compound & symmetry & case & theory & specific surface energy [J/m^2] \\
\hline
BiAlO3 & Pcca & (001) surface, 9.8 Å film & DFT-PBEsol & 1.53 \\
La5NiTe2 & Pbam & (010) surface, 6.3 Å film & DFT-r2SCAN & 0.74 \\